First-principles data

formula  system  functional  Γ-point frequency of the lowest optical branch [cm⁻¹]
solid C9H27B3N6 (SMILES CN(C)B1N(C)B(N(C)C)N(C)B(N(C)C)N1C)  molecular crystal, space group P-1, 2 formula units per primitive cell  rev-vdW-DF2  33